transition state of the gas-phase protolysis Ru(EtCp)(dmpd) + HCOOH → Ru(EtCp)(HCOO) + Hdmpd, singlet path; Hdmpd: 2,4-dimethyl-1,3-pentadiene, dmpd: 2,4-dimethylpentadienyl | ωB97X-D3(BJ) | distance between the H and C atoms of the bond being made 1.59 Å | forming-bond H-C Mayer BO 0.30
the transition state of the gas-phase reaction Hf(CH3O)(MeCp)2(CH3) + cyclo[NHSiH2NHSiH2] → Hf(cyclo[NSiH2NHSiH2])(CH3O)(MeCp)(CH3) + MeCpH, singlet path; second reactant: a molecular model of a silazane ring of two Si; surface modeled: silicon nitride; MeCpH: 1-methylcyclopentadiene | ωB97X-D3(BJ) | distance between the H and C atoms of the bond being made 1.37 Å | forming-bond H-C Mayer BO 0.55
pre-reaction complex of the gas-phase protolysis Al(C2H5)3 + HCOOH → Al(C2H5)2(HCOO) + C2H6, spin singlet | ωB97X-D3(BJ) | H–C distance (bond formed in the reaction) 1.95 Å | Mayer bond order of the new H–C bond made by the reaction 0.10
reactant complex of the gas-phase protolysis Al(CH3CH(CH3)O)(CH3)2 + HCOOH → Al(CH3CH(CH3)O)(HCOO)(CH3) + CH4, spin singlet | ωB97X-D3(BJ) | H–C distance (bond formed in the reaction) 1.95 Å | Mayer bond order of the new H–C bond made by the reaction 0.12
initial adduct of Al(CH3)3 with Si(OH)(OSiH3)3 in their gas-phase reaction to form Al(OSi(OSiH3)3)(CH3)2 and CH4, singlet; second reactant: a molecular model of a lone silanol; surface modeled: silica | ωB97X-D3(BJ) | H–C distance (bond formed in the reaction) 2.81 Å | Mayer bond order of the new H–C bond made by the reaction 0.00
reactant complex of the gas-phase reaction Hf(N(CH3)2)3Cp + C6H5OH → Hf(OC6H5)(N(CH3)2)3 + CpH, singlet; second reactant: a molecular model of a phenolic hydroxyl; surface modeled: an oxidised carbon mask, or a resist | ωB97X-D3(BJ) | H–C distance (bond formed in the reaction) 2.96 Å | Mayer bond order of the new H–C bond made by the reaction 0.00
the transition state of the gas-phase silylation MoH2Cp2 + SiH4 → MoH2(SiH3)Cp + CpH, singlet path | ωB97X-D3(BJ) | distance between the H and C atoms of the bond being made 1.59 Å | forming-bond H-C Mayer BO 0.30
transition state of the gas-phase protolysis Ru(dmpd)2 + HCOOH → Ru(HCOO)(dmpd) + Hdmpd, singlet path; Hdmpd: 2,4-dimethyl-1,3-pentadiene, dmpd: 2,4-dimethylpentadienyl | ωB97X-D3(BJ) | distance between the H and C atoms of the bond being made 1.46 Å | forming-bond H-C Mayer BO 0.40
transition state of the gas-phase silylation Ru(C2H5)Cp(CO)2 + SiH4 → Ru(SiH3)Cp(CO)2 + C2H6, reaction path with 2S+1 = 1 | ωB97X-D3(BJ) | distance between the H and C atoms of the bond being made 1.87 Å | forming-bond H-C Mayer BO 0.14
transition state for the gas-phase protolysis reaction Rh(CH2CHCH2)3 + HCl → Rh(CH2CHCH2)2Cl + CH3CHCH2, reaction path with 2S+1 = 1 | ωB97X-D3(BJ) | distance between the H and C atoms of the bond being made 1.39 Å | forming-bond H-C Mayer BO 0.40
transition state of the gas-phase reaction Hf(CH3)2Cp2 + Si(OH)2(OSiH3)2 → Hf(OSi(OH)(OSiH3)2)(CH3)2Cp + CpH, singlet path; second reactant: a molecular model of a geminal silanol; surface modeled: silica | ωB97X-D3(BJ) | distance between the H and C atoms of the bond being made 1.39 Å | forming-bond H-C Mayer BO 0.50
gas-phase silyl-transfer TS leading from the reactants Al(CH3)3 and SiH4 to the products Al(SiH3)(CH3)2 and CH4, reaction path with 2S+1 = 1 | ωB97X-D3(BJ) | distance between the H and C atoms of the bond being made 1.51 Å | forming-bond H-C Mayer BO 0.32
transition state of the gas-phase protolysis Ru(EtCp)(dmpd) + HCl → Ru(EtCp)Cl + Hdmpd, singlet path, step 2 of 2; Hdmpd: 2,4-dimethyl-1,3-pentadiene, dmpd: 2,4-dimethylpentadienyl | ωB97X-D3(BJ) | H–C distance (bond formed in the reaction) 1.13 Å | Mayer bond order of the new H–C bond made by the reaction 0.81
transition state of the gas-phase silylation Ni(CH2CHCH2)Cp + SiH2Cl2 → Ni(SiHCl2)Cp + CH3CHCH2, reaction path with 2S+1 = 1 | ωB97X-D3(BJ) | distance between the H and C atoms of the bond being made 1.65 Å | forming-bond H-C Mayer BO 0.24
product complex of the gas-phase reaction CoCp2 + Si(OH)4 → Co(OSi(OH)3)Cp + CpH, doublet; second reactant: a molecular model of a silanol, in a model with no Si-H; surface modeled: silica | ωB97X-D3(BJ) | H–C distance (bond formed in the reaction) 1.10 Å | Mayer bond order of the new H–C bond made by the reaction 0.92
reactant complex of the gas-phase reaction CoCp(CO)2 + Si(OH)4 → Co(OSi(OH)3)(CO)2 + CpH, singlet; second reactant: a molecular model of a silanol, in a model with no Si-H; surface modeled: silica | ωB97X-D3(BJ) | H–C distance (bond formed in the reaction) 2.72 Å | Mayer bond order of the new H–C bond made by the reaction 0.03